Compound; Space group; Case; Method; Remark; E_surf [J m⁻²]
titanium silicide (TiSi); Cmmm; (010)-oriented surface, film 16.4 angstroms in thickness; WC; doubtful: it includes the strain energy of another functional's geometry; 1.43